{"formula": "monoclinic Sr₂(O₂)F₂", "sg": "C2/m", "xc": "TASK", "theoretical energy difference ΔE_g between the smallest direct and fundamental band gaps in TASK [eV]": 0.22}
{"formula": "YCoNi", "sg": "Imma", "xc": "PBEsol+DMFT at 600 K with a fixed double counting, paramagnetic", "DMFT spectral gap in the paramagnetic state [eV]": 0.0, "DFT+DMFT mass enhancement factor": 1.64, "γ_DMFT per f.u. [mJ/(mol K²)]": 15.3, "maximum root-mean-square z component of the instantaneous local moment in DMFT [Bohr magnetons]": 1.51, "largest persistent on-site moment along one axis in the paramagnetic DMFT solution [Bohr magnetons]": 0.48}
{"formula": "NaCl-type scandium monosulphide", "xc": "r²SCAN", "density ρ [g cm⁻³]": 3.62, "ΔE vs. competing phases [meV/atom]": 16, "atomization energy per atom [eV/atom]": 5.60, "N(E_F) [per eV per atom]": 0.51, "expt.": "density 3.66 g/cm³ (x-ray)"}
{"formula": "(20-23)-oriented hexagonal Nb₅N₆ surface", "sg": "P6₃/mcm", "xc": "r²SCAN", "surface energy γ [J/m2]": 2.20}
{"formula": "AcNbO4", "sg": "I41/a", "xc": "r²SCAN", "net magnetization [Bohr magnetons per atom]": 0.00}
{"formula": "Sr6N3HBr2", "sg": "P-3m1", "xc": "the RPA on formation and cohesion (on r²SCAN's orbitals)", "E_coh (RPA) [eV/atom]": 3.58, "RPA formation energy [eV/atom]": -1.24}
{"formula": "As16S17", "sg": "P2", "xc": "HSE06+D3", "atomic volume [A^3/atom]": 24.1}
{"formula": "cubic Fe₁₃Si₃", "sg": "Pm-3m", "xc": "r²SCAN", "remark": "not an altermagnet", "transport spin polarization for the optimal current direction [%]": 0.00, "max. AM spin splitting [eV]": 0.00, "average altermagnetic (AM) splitting of opposite-spin bands [eV]": 0.000}